Computed values

PBE gives a neutral gallium-on-aluminum antisite defect in In$_2$GaAlN$_4$ (space group I$\bar{4}$2m) (32-atom cell, from the pure elements) a ΔE$_f$ of 1.79 eV.
PBE gives a neutral tellurium monovacancy (next to 3 Mo) in MoWS$_2$Te$_2$ (space group P3m1) (24-atom cell, from the pure elements) (remark: doubtful: it includes the strain energy of another functional's geometry) a ΔE$_f$ of 1.42 eV.
PBEsol gives neutral interstitial chlorine in rock salt RbCl (space group Fm$\bar{3}$m) (32-atom cell, Rb-rich) (remark: doubtful) a ΔE$_f$ of 5.48 eV.
SevenNet-0+D3(BJ) (machine-learned potential) predicts that a neutral Zn-on-Si antisite (site 2 of 2) in ZnSiO3 (space group Imm2) (30-atom cell, from the pure elements) has a ΔE$_f$ of 7.42 eV.
MACE-MPA-0 (machine-learned potential) predicts that a neutral lead-on-tellurium antisite defect (site 1 of 2) in Pb$_3$Cd$_2$S$_3$Te$_2$ (space group Cm) (30-atom cell, from the pure elements) has a ΔE$_f$ of 1.42 eV.
PBEsol predicts that a neutral indium monovacancy (site 2 of 4) in In$_4$Ga$_3$AlN$_8$ (space group P3m1) (48-atom cell, from the pure elements) has a ΔE$_f$ of 6.39 eV.
SevenNet-l3i5 (machine-learned potential) gives a neutral yttrium monovacancy in M'-YTaO$_4$ (space group P2/c) (24-atom cell, from the pure elements) a ΔE$_f$ of 12.95 eV.
MACE-MPA-0 (machine-learned potential) gives a neutral oxygen monovacancy (site 5 of 6) in ordered Mg$_{0.5}$Zn$_{0.5}$O (space group P3m1) (36-atom cell, from the pure elements) a ΔE$_f$ of 5.85 eV.
PET-OMat-S+D3(BJ) (machine-learned potential) predicts that neutral interstitial hydrogen in ZnS (space group P4$_2$/mnm) (32-atom cell, S-rich) has a ΔE$_f$ of 1.50 eV.
PBEsol predicts that a neutral carbon-on-boron antisite defect (next to 2 B and 1 C) in CsB$_3$C$_5$ (space group Amm2) (36-atom cell, from the pure elements) has a ΔE$_f$ of -1.84 eV.
LDA gives neutral interstitial oxygen in GaAl$_5$N$_6$ (space group P3m1) (48-atom cell, from the pure elements) (remark: doubtful: it includes the strain energy of another functional's geometry) a ΔE$_f$ of 0.48 eV.
PBE predicts that a neutral zirconium monovacancy in rock salt ZrN (32-atom cell, Zr-rich) (remark: doubtful: it includes the strain energy of another functional's geometry) has a ΔE$_f$ of 2.88 eV.
WC predicts that a neutral silicon-on-germanium antisite defect (next to 2 Ge and 2 Si) in ordered Sn$_{0.25}$Si$_{0.25}$Ge$_{0.5}$ (space group Pmm2) (32-atom cell, from the pure elements) (remark: doubtful: it includes the strain energy of another functional's geometry) has a ΔE$_f$ of 0.02 eV.
PW91 predicts that a neutral antimony-on-sodium antisite defect in NaMnSb (space group P4/nmm) (24-atom cell, from the pure elements) (remark: doubtful: it includes the strain energy of another functional's geometry) has a ΔE$_f$ of 1.91 eV.
r²SCAN gives a neutral Ta vacancy (10-fold site) in Ta3TiSi8 (space group C222) (24-atom cell, from the pure elements) a ΔE$_f$ of 3.30 eV.
PBEsol predicts that a neutral S vacancy in beta-NaS (space group P63/mmc) (32-atom cell, Na-rich) has a ΔE$_f$ of -0.96 eV.
PBE predicts that neutral interstitial oxygen in TiCoSi (space group P31m) (27-atom cell, from the pure elements) has a ΔE$_f$ of -0.19 eV.
MACE-MPA-0 (machine-learned potential) predicts that a neutral aluminum monovacancy in WZ AlAs (36-atom cell, Al-rich) has a ΔE$_f$ of 3.57 eV.
PBEsol predicts that a neutral copper monovacancy (site 2 of 2) in Cu$_6$GaSn (space group P$\bar{6}$m2) (24-atom cell, from the pure elements) has a ΔE$_f$ of 0.62 eV.
PBE gives a neutral Pb vacancy in Pt5InPb (space group P4/mmm) (28-atom cell, from the pure elements) a ΔE$_f$ of 3.28 eV.
PBE+D3(BJ) predicts that a neutral phosphorus-on-chlorine antisite defect (site 3 of 3) in Ca$_6$PBiCl$_6$ (space group P4/mmm) (28-atom cell, from the pure elements) (remark: doubtful: it includes the strain energy of another functional's geometry) has a ΔE$_f$ of 4.76 eV.
PBE predicts that a neutral H interstitial in Li6ZnO4 (space group P42/nmc) (44-atom cell, from the pure elements) has a ΔE$_f$ of 2.31 eV.
r²SCAN predicts that a neutral O vacancy (site 3 of 6) in HfZr3O8 (space group Amm2) (24-atom cell, from the pure elements) (remark: doubtful) has a ΔE$_f$ of 6.66 eV.
WC predicts that a neutral copper monovacancy (site 2 of 3) in SnCuO$_2$ (space group Pm) (24-atom cell, from the pure elements) (remark: doubtful: it includes the strain energy of another functional's geometry) has a ΔE$_f$ of 1.35 eV.